Computed values

r2SCAN gives orthorhombic Sr₄GaTaO₈ (Cmmm) a Ta a-axis RMS displacement at 298 K of 0.052 Å, an rms displacement u_rms of Ta along [010] at T = 298 K of 0.062 Å, a 298 K rms displacement ⟨u_c²⟩^(1/2) of tantalum atoms of 0.052 Å, an O a-axis RMS displacement at 298 K of 0.095 Å, an rms displacement u_rms of O along [010] at T = 298 K of 0.086 Å and a 298 K rms displacement ⟨u_c²⟩^(1/2) of oxygen atoms of 0.095 Å.

r2SCAN gives tetragonal ordered CuGa₀.₅Al₀.₅S₂ (I4̄) a 298 K rms displacement ⟨u_c²⟩^(1/2) of copper atoms of 0.118 Å, an rms vibrational amplitude of copper in a direction perpendicular to c at 298 K of 0.118 Å, a 298 K rms displacement ⟨u_c²⟩^(1/2) of gallium atoms of 0.088 Å, an rms vibrational amplitude of gallium in a direction perpendicular to c at 298 K of 0.090 Å, a 298 K rms displacement ⟨u_c²⟩^(1/2) of aluminum atoms of 0.086 Å and an rms vibrational amplitude of aluminum in a direction perpendicular to c at 298 K of 0.089 Å.

r²SCAN+rVV10 gives rhombohedral Sb a 298 K rms displacement ⟨u_c²⟩^(1/2) of antimony atoms of 0.113 Å and an rms vibrational amplitude of antimony in a direction perpendicular to c at 298 K of 0.103 Å.

r²SCAN+U predicts that triclinic SrCaCo(PO₄)₂ (P1̄) has a Co a-axis RMS displacement at 298 K of 0.091 Å, an rms displacement u_rms of Co along [010] at T = 298 K of 0.085 Å, a 298 K rms displacement ⟨u_c²⟩^(1/2) of cobalt atoms of 0.085 Å, a P a-axis RMS displacement at 298 K of 0.076 Å, an rms displacement u_rms of P along [010] at T = 298 K of 0.073 Å and a 298 K rms displacement ⟨u_c²⟩^(1/2) of phosphorus atoms of 0.077 Å.

r²SCAN+rVV10 predicts that AgCdGaTe3 (Cm) has an Ag a-axis RMS displacement at 298 K of 0.177 Å, an rms displacement u_rms of Ag along [010] at T = 298 K of 0.192 Å, a 298 K rms displacement ⟨u_c²⟩^(1/2) of silver atoms of 0.178 Å, a Cd a-axis RMS displacement at 298 K of 0.158 Å, an rms displacement u_rms of Cd along [010] at T = 298 K of 0.165 Å and a 298 K rms displacement ⟨u_c²⟩^(1/2) of cadmium atoms of 0.155 Å.

r²SCAN+rVV10 predicts that tetragonal Ga₄GeSb₂Te (I4̄2m) has a 298 K rms displacement ⟨u_c²⟩^(1/2) of gallium atoms of 0.107 Å, an rms vibrational amplitude of gallium in a direction perpendicular to c at 298 K of 0.109 Å, a 298 K rms displacement ⟨u_c²⟩^(1/2) of germanium atoms of 0.099 Å, an rms vibrational amplitude of germanium in a direction perpendicular to c at 298 K of 0.102 Å, a 298 K rms displacement ⟨u_c²⟩^(1/2) of antimony atoms of 0.097 Å and an rms vibrational amplitude of antimony in a direction perpendicular to c at 298 K of 0.099 Å.

r2SCAN gives SrHf(BO3)2 (R-3) a 298 K rms displacement ⟨u_c²⟩^(1/2) of oxygen atoms of 0.109 Å and an rms vibrational amplitude of oxygen in a direction perpendicular to c at 298 K of 0.088 Å.

r2SCAN predicts that tetragonal BeZnSi₂As₄ (I4̄) has a 298 K rms displacement ⟨u_c²⟩^(1/2) of beryllium atoms of 0.096 Å, an rms vibrational amplitude of beryllium in a direction perpendicular to c at 298 K of 0.096 Å, a 298 K rms displacement ⟨u_c²⟩^(1/2) of zinc atoms of 0.095 Å, an rms vibrational amplitude of zinc in a direction perpendicular to c at 298 K of 0.094 Å, a 298 K rms displacement ⟨u_c²⟩^(1/2) of silicon atoms of 0.078 Å and an rms vibrational amplitude of silicon in a direction perpendicular to c at 298 K of 0.080 Å.

r2SCAN predicts that orthorhombic SrAu₃In₃ (Pmmn) has a Sr a-axis RMS displacement at 298 K of 0.115 Å, an rms displacement u_rms of Sr along [010] at T = 298 K of 0.122 Å, a 298 K rms displacement ⟨u_c²⟩^(1/2) of strontium atoms of 0.124 Å, an Au a-axis RMS displacement at 298 K of 0.116 Å, an rms displacement u_rms of Au along [010] at T = 298 K of 0.133 Å and a 298 K rms displacement ⟨u_c²⟩^(1/2) of gold atoms of 0.121 Å.

r2SCAN gives Pr3WO6Cl3 (P63/m) a 298 K rms displacement ⟨u_c²⟩^(1/2) of chlorine atoms of 0.088 Å and an rms vibrational amplitude of chlorine in a direction perpendicular to c at 298 K of 0.094 Å.

r²SCAN+rVV10 gives orthorhombic Sr₃Al₂P₄ (Pnnm) a Sr a-axis RMS displacement at 298 K of 0.116 Å, an rms displacement u_rms of Sr along [010] at T = 298 K of 0.096 Å, a 298 K rms displacement ⟨u_c²⟩^(1/2) of strontium atoms of 0.086 Å, an Al a-axis RMS displacement at 298 K of 0.092 Å, an rms displacement u_rms of Al along [010] at T = 298 K of 0.082 Å and a 298 K rms displacement ⟨u_c²⟩^(1/2) of aluminum atoms of 0.090 Å.

r²SCAN+rVV10 predicts that rhombohedral CrMo₂Se₂S₄ (R3m) has a 298 K rms displacement ⟨u_c²⟩^(1/2) of sulfur atoms of 0.083 Å and an rms vibrational amplitude of sulfur in a direction perpendicular to c at 298 K of 0.074 Å.

r2SCAN predicts that hexagonal LuScO₃ (P6₃cm) has a 298 K rms displacement ⟨u_c²⟩^(1/2) of lutetium atoms of 0.069 Å, an rms vibrational amplitude of lutetium in a direction perpendicular to c at 298 K of 0.061 Å, a 298 K rms displacement ⟨u_c²⟩^(1/2) of scandium atoms of 0.061 Å, an rms vibrational amplitude of scandium in a direction perpendicular to c at 298 K of 0.063 Å, a 298 K rms displacement ⟨u_c²⟩^(1/2) of oxygen atoms of 0.073 Å and an rms vibrational amplitude of oxygen in a direction perpendicular to c at 298 K of 0.074 Å.

r2SCAN gives MgHgO2 (C2/c) an O a-axis RMS displacement at 298 K of 0.079 Å, an rms displacement u_rms of O along [010] at T = 298 K of 0.085 Å and a 298 K rms displacement ⟨u_c²⟩^(1/2) of oxygen atoms of 0.091 Å.

r2SCAN predicts that MoRuP (Pnma) has a Mo a-axis RMS displacement at 298 K of 0.060 Å, an rms displacement u_rms of Mo along [010] at T = 298 K of 0.062 Å, a 298 K rms displacement ⟨u_c²⟩^(1/2) of molybdenum atoms of 0.056 Å, a Ru a-axis RMS displacement at 298 K of 0.053 Å, an rms displacement u_rms of Ru along [010] at T = 298 K of 0.052 Å and a 298 K rms displacement ⟨u_c²⟩^(1/2) of ruthenium atoms of 0.055 Å.

r2SCAN predicts that orthorhombic Ba₄Y₂Cu₆O₁₃ (Pmmm) has a Ba a-axis RMS displacement at 298 K of 0.079 Å, an rms displacement u_rms of Ba along [010] at T = 298 K of 0.082 Å, a 298 K rms displacement ⟨u_c²⟩^(1/2) of barium atoms of 0.086 Å, an Y a-axis RMS displacement at 298 K of 0.067 Å, an rms displacement u_rms of Y along [010] at T = 298 K of 0.066 Å and a 298 K rms displacement ⟨u_c²⟩^(1/2) of yttrium atoms of 0.075 Å.